Calculated properties

interstitial Si near the interface of HfO2/SiO2 on Si(001), 1.3 Å into the amorphous HfO2 from interface 2, the first interface of SiO2 with HfO2, bonded to 1 Hf + 3 O at charge +2, bonded to 3 O + 1 Si at charge 0 / HSE06 (remark: one site in one model; its depth differs with its charge; this method missed its lab check) / Fermi-contact term A_iso for Hf-177, atom of highest spin density, q = +1 13.5 MHz
(0001)-oriented β-Si3N4 covered by NH2 and NH species at respective areal densities of 6.0 and 6.0 per nm², etch step (*N)2(*NH)SiCl + H2O(g) → (*N)2(*NH)Si(OH) + HCl(g) (H2O replacing Cl), 1.50 nm² cell / r²SCAN+rVV10 / length of the newly formed Si–O bond in the product 1.67 angstrom
AlN, vacancy–boron defect pair (V_{N}–B_{Al}), charge 0, spin 1/2, about Cs symmetry, nucleus: Al with 4 N at 1.88 to 1.91 Å, 2.87 Å from the atom with the most spin, mean of 2 alike, the lower in isotropic coupling's size of 2 such / PBEsol on HSE06 geometries / ²⁷Al nuclear quadrupole coupling constant (NQCC) 2.28 MHz / Voronoi spin population of the atom 0.016 electrons
m-HfO2(001) (bare, reconstructed), recoil ejection of O from the surface, kick along the outward normal to the O atom, which has 4 O-Hf bonds to the surface and lies 2.13 Å below the highest atom, 1.06 nm² cell at 0 K / r2SCAN (remark: not checked against measurements) / energy cost of removing a neutral oxygen atom with all atomic positions fixed 9.70 eV
GaN, hydrogen–iron defect pair (H_{i}–Fe_{Ga}), net spin 5 μB at charge +1 and 4 μB at charge 0, in a metastable form at charge +1 / DD-r²SCAN / (+1/0) CTL above the VBM 1.34 eV / (+1/0) CTL below the CBM 2.35 eV
gaseous CrCp(CO)2(NO), name: dicarbonyl(cyclopentadienyl)(nitrosyl)chromium / r²SCAN-D4//ωB97X-D3(BJ) (remark: not checked against measurements; the double hybrid and the other functionals disagree) / vertical IP 7.68 eV / ionization energy (adiabatic) 7.54 eV / adiabatic electron affinity (EA_a) 0.83 eV
C-doped monoclinic ZrO2 (P21/c) with C on 1.56% of anion sites and charge-compensating vacancies on 1.56% of O sites, stress-free, Zr32CO62 cell / LDA (remark: not checked against measurements) / smallest of the three pseudocubic lattice parameters 5.100 angstrom / median of the three pseudocubic lattice parameters 5.175 angstrom / largest pseudocubic lattice parameter 5.262 angstrom
HCOOH adsorbed on Mo(321) with a precoverage of 3.0 (CH3)3CN nm⁻², 1.67 nm² cell / r²SCAN+rVV10//rev-vdW-DF2 (remark: the same calculation in rev-vdW-DF2 missed its lab check on clean surfaces; the layer rearranges into a lower form than its reference; the search may have missed a lower arrangement of the layer; the clean surface's cell may differ in width) / change in E_ads with respect to the pristine surface (positive = less strongly bound) 0.36 eV
F-43m phase of GaSb with Cd-for-Ga substitution at 6.25% of the Ga positions (doping level 1.1×10²¹ cm⁻³), periodic array of neutral dopants, at the undoped r2SCAN+rVV10 lattice, no spin-orbit coupling / LAK on r²SCAN geometries (remark: the same calculation in HSE06 missed its lab check) / calculated bandgap shift of the undoped host with the same number of holes and a uniform compensating background -0.010 eV / absorption-edge blueshift for the pristine host with as many holes and a uniform compensating background 0.694 eV / m*h,opt of the undoped host at matched carrier density with jellium compensation 0.356 m₀ / unscreened plasma energy of the undoped host at the same hole concentration with a jellium background 2.06 eV
bare Rh(111) surface, band of the rock of CH3 bonded to C (mixed with the twist of CH2 bonded to C and two Rh; scissor of CH2 bonded to C and two Rh; the highest in wavenumber of 3 such; one mode per cell) at the reacting site before the step Et* + H* → C2H6 (earlier: C2H6 dissociates at a bond to H), 1.0 nm² cell / r²SCAN+rVV10 (remark: such values missed their lab check in r2SCAN+rVV10) / harmonic vibrational wavenumber ν̃ 1141 cm⁻¹ / harmonic frequency with H replaced by D 912 cm⁻¹
a-InGaZnO4 cooled at a rate of 270 × 10¹² K/s, O atom (neighbours Ga at 1.82 Å (which has 4 O), In at 2.12 Å (4 O), In at 2.18 Å (6 O), In at 2.47 Å (5 O); 3.09 Å from the defect) at an O vacancy holding one H (charge 0; as H on metal; the missing O was bonded to 2 In, 1 Ga and 1 Zn; nearest metals In at 2.1 Å, Zn at 2.2 Å, In at 2.3 Å, Ga at 3.2 Å and Ga at 3.4 Å) / HSE06 on r²SCAN geometries (remark: not checked against measurements; a learned potential made the glass; it may ionize in a larger cell; this form is never the stable one in HSE06) / oxygen-17 isotropic hyperfine coupling (HFC) -88.0 MHz / principal ¹⁷O hyperfine coupling constant of smallest magnitude -79.0 MHz / intermediate-magnitude principal value of the ¹⁷O hyperfine tensor -79.0 MHz / largest-magnitude principal value of the ¹⁷O hyperfine tensor -107 MHz
RuCp2 adsorbed on bare Pt(111), coverage 0.94 per nm², intact / vdW-DF2 (remark: partly dissociated, with a bond stretched by over 18%) / shortest Ru-Pt bond length between adsorbate and surface 2.58 angstrom
4H-SiC, aluminum atom occupying a carbon lattice site (Al_{C}), on the quasi-cubic site of C, net spin 1 μB at charge +2 and 2 μB at charge +1, in a metastable form at charge +1 / r2SCAN (remark: the same atoms are lower as another defect; a lower electronic state was found; the spin is unsure; such values missed their lab check) / relaxation energy in charge state +2, from the equilibrium geometry of charge state +1 0.56 eV / HR factor, q = +2, starting at the q = +1 geometry 15 / effective vibrational quantum ħΩ at charge +2 along the generalized coordinate Q between charge states +2 and +1 34 meV / relaxation energy in charge state +1, from the equilibrium geometry of charge state +2 0.99 eV / HR factor, q = +1, starting at the q = +2 geometry 35 / effective vibrational quantum ħΩ at charge +1 along the generalized coordinate Q between charge states +2 and +1 26 meV
interstitial S beneath the Ni-terminated (100) surface of δ-Ni2Si, axes b < a < c, 1.9 S atoms/nm², most stable site 2.15 to 4.3 Å deep / r²SCAN+rVV10 on rescaled rev-vdW-DF2 geometries (remark: the same calculation in rev-vdW-DF2 missed its lab check on pure metals; a host atom moved far off its site; metastable, as a structure with a displaced host atom lies over 1 eV lower) / ΔE relative to on-surface S 5.95 eV
non-crystalline Ga-Zn oxide of metal composition Ga:Zn = 1:5, O atom (bonded to 1 Ga and 2 Zn; 2.68 Å from the defect) at interstitial H (charge -1; as H on metal; nearest metals Zn at 1.6 Å, Ga at 2.6 Å, Zn at 2.7 Å, Zn at 3.0 Å and Ga at 3.0 Å) / HSE06 on r²SCAN geometries (remark: such values missed their lab check; a learned potential made the glass; usually not the lowest form at this charge; includes a lasting rearrangement of the glass) / C_Q (e²qQ/h) of ¹⁷O 5.21 MHz
amorphous Zr2Al2O7, reaction Al-O + H2 → Al-H + H-O of one molecule with one Al-O bond, at one 1.73 Å bond picked as typical, with the attacked Al bonded to 4 O, and the leaving O to 2 Al and 1 Zr at angles of 117° and 130° to the bond / PBE0-D3(BJ) on r²SCAN+rVV10 geometries (remark: not checked against measurements; a learned potential made the glass; other bonds change too; the search is unsure in glasses with a metal) / energy of the molecular precursor state relative to the gas-phase molecule plus the empty glass 1.17 eV
a single Ga adatom on Si(111), with one Cl on each top Si atom / PBEsol (remark: the same calculation in r2SCAN+rVV10 missed its lab check on barriers) / activation energy for adatom hopping along the easiest direction 0.170 eV
ZnSe, phosphorus atom occupying a selenium lattice site (P_{Se}), net spin 0 μB at charge +1 and 1 μB at charge 0 / HSE06 + one-dimensional multiphonon theory (remark: one vibration describes it poorly; other routes probably dominate; such values missed their lab check badly, and real capture can be far faster) / electron capture cross section by direct multiphonon emission at room temperature for the defect in charge state +1 6.3e-18 cm² / electron capture cross section by direct multiphonon emission at 150 K for the defect in charge state +1 5.2e-18 cm² / electron capture cross section by direct multiphonon emission at 450 K for the defect in charge state +1 5.6e-18 cm² / Cn (300 K, direct multiphonon capture, defect charge q = +1 before capture) 2e-10 cm³/s / thermal activation energy of σn near 300 K, electron capture at q = +1 0.00 eV
Nb2O5 in non-crystalline form, reaction Nb-O + CH3OH → Nb-OCH3 + H-O of one molecule with one Nb-O bond, at one 2.05 Å bond picked for a low transition state, with the attacked Nb bonded to 6 O, and the leaving O to 2 Nb at an angle of 135° to the bond / r²SCAN+rVV10 (remark: a learned potential made the glass) / calculated HOMO–LUMO gap at Γ of the initial molecule-free cell 3.10 eV / calculated zone-center band gap of the supercell with the intact molecule next to the reaction site 3.10 eV
tetragonal MoSi2 [I4/mmm], palladium diffusion via vacancies, on Mo's site, paired with a vacancy of Mo / PBEsol on r²SCAN geometries (remark: not checked against measurements; may not be converged with the cell's size) / vacancy–solute binding energy, positive for attraction 0.25 eV
diamond(111), with one H on each top C atom, after replacing 1.1 H per nm² by Cl, 0.88 nm² cell / r²SCAN+rVV10 / avg. Bader partial charge, added Cl on 1 C -0.35 e / d(Cl-C), mean for added Cl bonded to 1 C 1.875 angstrom
fluorinated monoclinic ZrO2(-111), with 18.0 F per nm², reaction Zr(TMEDA)* + 4 F* → Zr vacancy + ZrF4(TMEDA)(g) (TMEDA = tetramethylethylenediamine) at a top Zr atom (originally bonded to 6 F; already out on the surface, 6.4 Å from its lattice site), in a rebuilt form of the surface, 1.33 nm² cell / ωB97M-V//r²SCAN+rVV10 (remark: not checked against measurements; the surface has many rebuilt forms, and lower ones may exist; the surface is metastable, as it has a lower form) / etch product desorption energy 3.32 eV
ZnO, tellurium atom occupying an oxygen lattice site (Te_{O}), net spin 1 μB at charge +1 and 0 μB at charge 0 / r2SCAN (remark: such energies were too low in their lab check) / vertical emission energy for radiative capture of an electron by the defect in charge state +1 0.59 eV / vertical optical ionization energy, hole to the valence band, initial charge state +1 0.67 eV
Ge-H bond cleavage of cluster GeH2(GeH3)-H (Ge model) by OH⁻(aq) with N(CH3)4⁺(aq), 3 further explicit waters, etchant at 1 mol/L, its parts already together, direct path with no adduct / r²SCAN-D4/SMD//B3LYP-D4 (remark: this method missed its lab check; the change with temperature is unreliable; rough, as its top isn't a saddle; ωB97M-V's barriers for Ge and SiGe are far above those from measured etch rates) / log10(k_Eyring/s⁻¹) per bond at 80 °C with 1 mol/L pre-associated etchant -5.7